Computed values

At the HSE level, a Rh dopant on a Mo site (Rh_{Mo}) in 2H-MoSe₂ shows a distance from the Rh atom to its nearest neighbour, Se (charge +1) of 2.43 Å, a displacement of the Rh atom from the lattice site (charge +1) of 0.29 Å, a distance from the Rh atom to its nearest neighbour, Se (charge 0) of 2.44 Å, a displacement of the Rh atom from the lattice site (charge 0) of 0.28 Å, a distance from the Rh atom to its nearest neighbour, Se (charge -1) of 2.45 Å and a displacement of the Rh atom from the lattice site (charge -1) of 0.27 Å.